Si(OEt)4 adsorbed on GaN(0001), with OH on three in four of the top Ga atoms and H2O on the rest, molecular adsorption, coverage 0.95 nm⁻²
functional: r²SCAN+rVV10
remark: the slab has an unscreened polarization field; the surface is metastable, as it has a lower form
deformation energy of the surface: 0.39 eV
deformation energy of the adsorbate: 0.21 eV
interaction energy of the deformed adsorbate and surface: -1.63 eV
nonlocal dispersion term of the adsorption energy: -0.70 eV

adsorbed AsH3 on Si(111):Cl with every surface Si site bearing one Cl, molecular adsorption, coverage 0.87 nm⁻²
functional: r²SCAN+rVV10
deformation energy of the surface: 0.00 eV
deformation energy of the adsorbate: 0.00 eV
interaction energy of the deformed adsorbate and surface: -0.15 eV
nonlocal dispersion term of the adsorption energy: -0.10 eV
zero-point energy change on adsorption: 0.02 eV
highest harmonic wavenumber of the adsorbate: 2200 cm-1